Calculated properties

With r2SCAN meta-GGA, we obtain for a neutral Mn antisite on the Sb site (Mn_Sb) in trigonal manganese antimonate (MnSb2O6) in P-31m, no. 162 (27-atom supercell, elemental reference states) (remark: doubtful) a defect formation energy of -0.47 eV.
Calculations on a neutral Pd antisite on the Sn site (Pd_Sn) (site 5 of 5) in trigonal PdAu2Cu4Sn5 in P3m1, no. 156 (36-atom supercell, elemental reference states) with HSE06 hybrid DFT (remark: doubtful: it includes the strain energy of another functional's geometry) yield a defect formation energy of -0.14 eV.
With HSE06 hybrid DFT, we obtain for the neutral As vacancy (V_As) (site 1 of 2) in monoclinic Y6As3TeS2 in C2/m, no. 12 (36-atom supercell, elemental reference states) (remark: doubtful: it includes the strain energy of another functional's geometry) a defect formation energy of 4.20 eV.
With vdW-DF-cx, we obtain for a neutral F interstitial in Na3BS3 in C2/c (28-atom cell, from the pure elements) (remark: doubtful: it includes the strain energy of another functional's geometry) a defect formation energy of -2.10 eV.
With HSE06 hybrid DFT, we obtain for the neutral Sc vacancy (V_Sc) (next to 3 S and 3 Se) in hexagonal Sc4SeS3 in P6_3/mmc, no. 194 (48-atom supercell, elemental reference states) (remark: doubtful: it includes the strain energy of another functional's geometry) a defect formation energy of 1.15 eV.
Calculations on the neutral Mn vacancy (V_Mn) in tetragonal MnAu7 in I4/mmm, no. 139 (in the gold-rich limit, using a cell of 32 atoms) with HSE06 hybrid DFT (remark: doubtful: it includes the strain energy of another functional's geometry) yield a defect formation energy of 0.31 eV.
With PET-OMat-S (machine-learned potential), we obtain for the neutral N vacancy (V_N) (site 6 of 8) in monoclinic In3Ga5N8 in Pm, no. 6 (32-atom supercell, elemental reference states) a defect formation energy of 1.76 eV.
Calculations on neutral H in an interstitial position (H_i) in rhombohedral ZnSb2Te in R3m, no. 160 (28-atom supercell, elemental reference states) with r²SCAN+D4 (remark: doubtful: it includes the strain energy of another functional's geometry) yield a defect formation energy of 1.30 eV.
With rev-vdW-DF2, we obtain for a neutral Sn interstitial in Ag2CdSnS2Se2 in C2 (32-atom cell, from the pure elements) (remark: doubtful: it includes the strain energy of another functional's geometry) a defect formation energy of 0.86 eV.
Calculations on a neutral Rh antisite on the Hf site (Rh_Hf) in rhombohedral Hf2V3Rh in R-3m, no. 166 (24-atom supercell, elemental reference states) with LAK (remark: doubtful: it includes the strain energy of another functional's geometry) yield a defect formation energy of 0.64 eV.
Calculations on the neutral Ga vacancy (V_Ga) in tetragonal GaAlAsSb in P-4m2, no. 115 (32-atom supercell, elemental reference states) with PET-OMat-S (machine-learned potential) yield a defect formation energy of 2.47 eV.
With r2SCAN meta-GGA, we obtain for the neutral In vacancy (V_In) (next to 1 Hg, 2 Se and 3 Te) in monoclinic In4HgSeTe2 in P2/m, no. 10 (32-atom supercell, elemental reference states) a defect formation energy of 0.53 eV.
With DFT (PBEsol), we obtain for the neutral Ti vacancy (V_Ti) (site 4 of 5) in orthorhombic Ti12InSn3 in Pmmm, no. 47 (32-atom supercell, elemental reference states) a defect formation energy of 1.88 eV.
With HSE06 hybrid DFT, we obtain for neutral N in an interstitial position (N_i) in orthorhombic Zr5Si2As in Fmmm, no. 69 (32-atom supercell, elemental reference states) (remark: doubtful: it includes the strain energy of another functional's geometry) a defect formation energy of -2.51 eV.
Calculations on a neutral Si antisite on the Sn site (Si_Sn) (next to 2 Ge and 2 Si) in monoclinic Si5Ge3Sn2 in Cm, no. 8 (30-atom supercell, elemental reference states) with DFT-LDA (remark: doubtful: it includes the strain energy of another functional's geometry) yield a defect formation energy of -0.05 eV.
Calculations on a neutral Sn vacancy in Si4Ge3Sn in Cmm2 (32-atom cell, from the pure elements) with HSE06 hybrid DFT (remark: doubtful: it includes the strain energy of another functional's geometry) yield a defect formation energy of 3.38 eV.
Calculations on the neutral Ir vacancy (V_Ir) in orthorhombic WMoIrRh in Pmmm, no. 47 (32-atom supercell, elemental reference states) with DFT-LDA (remark: doubtful: it includes the strain energy of another functional's geometry) yield a defect formation energy of 4.47 eV.
Calculations on a neutral Si vacancy in PtGaSi in F-43m (48-atom cell, from the pure elements) with r2SCAN meta-GGA (remark: doubtful) yield a defect formation energy of 0.87 eV.
Calculations on a neutral native Fr interstitial (Fr_i) in orthorhombic Fr2ZnSe2 in Ibam, no. 72 (30-atom supercell, elemental reference states) with PET-MAD-S 1.6+D3(BJ) (machine-learned potential) yield a defect formation energy of 1.12 eV.
With DFT (PBEsol), we obtain for a neutral Ni-on-V antisite in VNi6In in P4/mmm (32-atom cell, from the pure elements) a defect formation energy of 1.71 eV.
With HSE06 hybrid DFT, we obtain for a neutral C interstitial in MgAg2Sn in P4/mmm (32-atom cell, from the pure elements) (remark: doubtful: it includes the strain energy of another functional's geometry) a defect formation energy of 3.99 eV.
With MS-B86bl, we obtain for a neutral B antisite on the Be site (B_Be) (11-fold site) in tetragonal tetraberyllium boride (Be4B) in P4/nmm, no. 129 (in the boron-rich limit, using a cell of 40 atoms) a defect formation energy of 1.20 eV.
Calculations on the neutral In vacancy (V_In) (10-fold site) in tetragonal CaPd2In7 in I4/mmm, no. 139 (30-atom supercell, elemental reference states) with HSE06 hybrid DFT (remark: doubtful: it includes the strain energy of another functional's geometry) yield a defect formation energy of 1.99 eV.
Calculations on a neutral Se antisite on the Sn site (Se_Sn) in orthorhombic RaAg2SnSe4 in I222, no. 23 (32-atom supercell, elemental reference states) with r2SCAN meta-GGA yield a defect formation energy of 2.78 eV.